DFT results

Q: What does r2SCAN give for Pt₃TlO₄ (Fm3̄m) (remark: without LO-TO splitting)?
A: The highest zone-center phonon frequency is 636 cm-1.

Q: What does r2SCAN give for W₂TbNaO₈ (P1) (remark: without LO-TO splitting)?
A: The highest zone-center phonon frequency is 920 cm-1.

Task: estimate the r2SCAN result for NaLiSO₄ (lithium sodium sulfate) (I4̄) (remark: without LO-TO splitting).
Answer: highest zone-center phonon frequency 1104 cm-1

Task: estimate the r2SCAN result for Li₃H₂F (Cmc2₁) (remark: without LO-TO splitting).
Answer: highest zone-center phonon frequency 1142 cm-1

Task: estimate the r2SCAN result for CaBaSiO₄ (P3m1) (remark: without LO-TO splitting).
Answer: highest zone-center phonon frequency 1014 cm-1

Task: estimate the r2SCAN+rVV10 result for LiBO₂ (lithium metaborate) (I4̄2m) (remark: without LO-TO splitting).
Answer: highest zone-center phonon frequency 1511 cm-1

Q: What does r2SCAN give for ordered Cs₀.₂Na₀.₂Li₀.₆Cl (Pm) (remark: without LO-TO splitting)?
A: The highest zone-center phonon frequency is 402 cm-1.

Q: What does r2SCAN give for ZnNa₂GeS₄ (Pc) (remark: without LO-TO splitting)?
A: The highest zone-center phonon frequency is 414 cm-1.

Q: What does r2SCAN+rVV10 give for Ga₃K₂Se₄ (P6̄m2) (remark: without LO-TO splitting)?
A: The highest zone-center phonon frequency is 290 cm-1.

Task: estimate the r2SCAN+rVV10 result for BiSrLi (Pnma) (remark: without LO-TO splitting).
Answer: highest zone-center phonon frequency 326 cm-1

Q: What does r2SCAN+rVV10 give for RbNaBe2F6 (P1) (remark: without LO-TO splitting)?
A: The highest zone-center phonon frequency is 942 cm-1.

Q: What does HSE06 give for NaOCN (sodium cyanate) (R3m) (remark: without LO-TO splitting)?
A: The highest zone-center phonon frequency is 2299 cm-1.

Q: What does r2SCAN give for GeTaN₃ (C2/m) (remark: without LO-TO splitting)?
A: The highest zone-center phonon frequency is 865 cm-1.

Q: What does r2SCAN give for K2UO4 (I4/mmm) (remark: without LO-TO splitting)?
A: The highest zone-center phonon frequency is 689 cm-1.

Q: What does r2SCAN+rVV10 give for NaAs₄O₆Br (C2/m) (remark: without LO-TO splitting)?
A: The highest zone-center phonon frequency is 807 cm-1.

Task: estimate the r2SCAN result for ordered K₀.₅Na₀.₅AgCl₂ (P4/mmm) (remark: without LO-TO splitting).
Answer: highest zone-center phonon frequency 276 cm-1